r2SCAN on r2SCAN+rVV10 geometries predicts that an F atom (bonded to Al of the surface) of reacted CF2 (split into CF (on Al and O) and F (on Al)) on clean surface of Al2O3 in the amorphous phase (surface coverage 0.90 nm⁻²) (remark: one small patch, and a learned potential made the glass; other products may be lower) has a net Bader charge of the fluorine atom in the ground state of -0.85 e, a net Bader charge of the core-ionized fluorine atom, core-hole charge included of 0.01 e and a number of electrons gained by the adsorbate on core-hole formation from Bader analysis, which overestimates the charge transfer of 0.15. transition-state theory on HSE06-D3(BJ)//r2SCAN+rVV10 gives the reaction O-GaMe2* + AcOH → O-GaMe(OAc)* + CH4 (co-reactant's ligand exchange; following O-H* + GaMe3 → O-GaMe2* + CH4; the grafted Ga is bonded to one O and one OH of the surface) on hydroxylated α-cristobalite SiO2(101) (single silanols, 4.9 OH/nm²) (cell area 1.63 nm²) (remark: r2SCAN+rVV10 missed its lab check on barriers) a common logarithm of the rate coefficient in s⁻¹ for reaction from the adsorbed state at T = 400 °C of 7.4. HSE06 gives a defect pair of Al replacing Si and B replacing Si in 3C-silicon carbide (F-43m, No. 216) (3C polytype, charge -1, spin 1/2, about Cs symmetry, nucleus: C with 1 B at 1.69 Å, 2 Si at 1.89 Å and 1 Al at 2.12 Å, with the most spin) an A_iso(¹³C) of 36.9 MHz, a b(¹³C) (where A∥ = a + 2b) of 38.7 MHz, a net spin within the atom's Voronoi cell of 0.404 electrons, a s-orbital spin population in the atom's PAW sphere of 0.012 electrons and an atomic p spin population ρ_p (PAW sphere) of 0.218 electrons. G0W0@ωB97X-D3(BJ)//ωB97X-D3(BJ) gives gaseous GeMe3(NHtBu) (name: (tert-butylamino)trimethylgermane) (remark: not checked against measurements) an electron binding energy of occupied level 14, numbered downward from the highest with degenerate levels taken together of 22.1 eV, an electron binding energy of occupied level 15, numbered downward from the highest with degenerate levels taken together of 22.7 eV, an electron binding energy of occupied level 16, numbered downward from the highest with degenerate levels taken together of 23.9 eV and an electron binding energy of occupied level 17, numbered downward from the highest with degenerate levels taken together of 27.0 eV. r2SCAN+rVV10 gives the reaction O-H* + AlHMe2 → O-AlMe2* + H2 (first ligand exchange) on monoclinic HfO2(-111) hydroxylated to 2.3 terminal OH/nm² and 2.3 bridging OH/nm² (cell area 1.31 nm²) (remark: this method missed its lab check on barriers) an activation energy from the adsorbed state of 0.89 eV, a transition state energy E_TS referenced to the non-interacting reactants of -1.88 eV and a reverse activation energy relative to the adsorbed products of 1.37 eV. TASK predicts that Zr_Si near the o-Hf0.5Zr0.5O2(100)/a-SiO2 interface (distance to interface 1 = 1.1 Å, in a-SiO2, O coordination number 4) (remark: one site in one model; a metastable level in HSE06; involves a charge at which the stack's own anions bond to each other; the same calculation in HSE06 missed its lab check) has a (+2/+1) charge transition level above the VBM of orthorhombic Hf0.5Zr0.5O2 of 0.92 eV. CCSD(T)//ωB97X-D3(BJ) gives the gas-phase dissociative ionization e⁻ + SiMe2(NHtBu) → SiMe(NHtBu) + CH3⁺ + 2 e⁻ (remark: not checked against measurements) a reaction threshold energy from thermochemistry at 0 K of 11.77 eV. RPBE on rescaled rev-vdW-DF2 geometries predicts that Nb in place of one W atom 4.6 Å below the W(100) surface (remark: the same calculation in rev-vdW-DF2 missed its lab check on pure metals) has a substitutional energy of Nb at the W site (μ_Nb and μ_W from the pure solids) of -0.18 eV.